{"compound": "trigonal AgBiTeI2", "space_group": "P3m1", "method": "r²SCAN+D4", "net magnetization [μB/atom]": 0.00}
{"compound": "tetragonal Rb2HgO2", "space_group": "I4/mmm", "method": "PBE", "formation enthalpy [eV atom⁻¹]": -1.04}